## loss of one H atom from adsorbed CH3CH2I to the Mo(110) surface, leaving CH2CH2I* and H*, at a (CH3)3CN precoverage of 2.9 per nm², in-plane cell area 1.75 nm²
optB88-vdW//rev-vdW-DF2 results
remark: the same calculation in rev-vdW-DF2 missed its lab check on clean surfaces' barriers; the barrier may be too high, as the path starts above the reactants' lowest state; the path may rise further; any barrier to entering the layer is left out; only an estimate, as no saddle converged; further bonds break past the saddle
saddle-point energy with respect to the gaseous reactant: -0.22 eV

## reaction Ru(dmpd)2* → Ru(dmpd)* + dmpd* on Ru(10-15) precovered with 5.9 O per nm², 1.69 nm² cell, dmpd: 2,4-dimethylpentadienyl
RPBE//rev-vdW-DF2 results
remark: the layer rearranges into a higher form than its reference, and a lower one may exist; the search may have missed a lower arrangement of the layer; only an estimate, as no saddle converged; DFT didn't follow the whole path; the top lies below the separated reactants or products
saddle-point energy with respect to the gaseous reactant: 1.13 eV